{"compound": "Ir(111)/LaAlO₃(112̄0)", "method": "r2SCAN+rVV10", "remark": "this method failed a lab check: a work of adhesion's change between two substrates", "work of separation [J/m²]": 1.36, "work of adhesion (at most twice the metal's surface energy) [J/m²]": 1.36, "contact angle [degrees]": 122}
{"compound": "hexagonal AuSn(101̄0)/tetragonal Nb₃B₂(111)", "method": "r2SCAN+rVV10", "work of separation [J/m²]": 3.14, "shortest distance across [Å]": 2.36, "contact potential [eV]": 0.187}
{"compound": "cubic ZnS(100)/scheelite-type SrZnF₄(001)", "method": "r2SCAN+rVV10", "work of separation [J/m²]": 0.949, "shortest distance across [Å]": 2.10, "interface dipole [eV]": 1.05}
{"compound": "tetragonal SnO(001)/cubic PbTiO₃(100)", "method": "r2SCAN+rVV10", "work of separation [J/m²]": 0.587, "shortest distance across [Å]": 3.02, "interface dipole [eV]": -0.958}
{"compound": "loellingite FeAs₂(001)/tetragonal CuInS₂(101)", "method": "r2SCAN+rVV10", "work of separation [J/m²]": 1.24, "shortest distance across [Å]": 2.21, "interface dipole [eV]": -0.598}
{"compound": "I4/mmm VNi3(001) on Fm-3m TaN(100)", "method": "r2SCAN+rVV10", "work of separation [J/m²]": 3.56, "shortest distance across [Å]": 1.89, "contact potential [eV]": 1.65}
{"compound": "fcc Pt(100)/cubic TiPtGe(100)", "method": "r2SCAN+rVV10", "remark": "this method failed a lab check: work of separation", "work of separation [J/m²]": 4.21}
{"compound": "hexagonal Sr(0001)/β-Zr₂N₂S(0001)", "method": "r2SCAN+rVV10", "remark": "this method failed a lab check: work of separation", "work of separation [J/m²]": 1.13}
{"compound": "cubic LaNi₂(111)/fcc Cu(111)", "method": "r2SCAN+rVV10", "work of separation [J/m²]": 2.76, "shortest distance across [Å]": 2.54, "contact potential [eV]": -1.52}
{"compound": "hexagonal Hf(101̄1)/tetragonal Pb₂ZrTiO₆(100) [perovskite (110)]", "method": "r2SCAN+rVV10", "remark": "this method failed a lab check: work of separation", "work of separation [J/m²]": 3.59}
{"compound": "trigonal BaMg₂Sb₂(0001)/cubic GeTe(100), fit 3", "method": "r2SCAN+rVV10", "work of separation [J/m²]": 0.722, "shortest distance across [Å]": 2.86, "interface dipole [eV]": -0.574}
{"compound": "orthorhombic YCuS₂(100)/SnSe(010) [Cmcm]", "method": "r2SCAN+rVV10", "work of separation [J/m²]": 0.369, "shortest distance across [Å]": 2.89, "interface dipole [eV]": 0.368}
{"compound": "rhombohedral AlF₃(101̄4)/tetragonal Ga₂AsP(100) [zincblende (110)]", "method": "r2SCAN+rVV10", "work of separation [J/m²]": 0.646, "shortest distance across [Å]": 2.05, "interface dipole [eV]": 1.52}
{"compound": "R-3c Ni3C(01-12) on Pbcn Mo2C(010)", "method": "r2SCAN+rVV10", "work of separation [J/m²]": 5.27, "shortest distance across [Å]": 1.94, "contact potential [eV]": 0.108}
{"compound": "R-3m Sr2NI(0001) on C2/m Al2O3(100)", "method": "r2SCAN+rVV10", "work of separation [J/m²]": 0.172, "shortest distance across [Å]": 3.48, "interface dipole [eV]": -0.231}
{"compound": "fcc Ag(110)/monoclinic As₂Se₃(010)", "method": "r2SCAN+rVV10", "remark": "this method failed a lab check: work of separation", "work of separation [J/m²]": 0.802}